According to r2SCAN+rVV10, Fr2MoCuI6 [Fm-3m] (remark: not the ground state) has a total magnetic moment per atom of 0.30 μB/atom.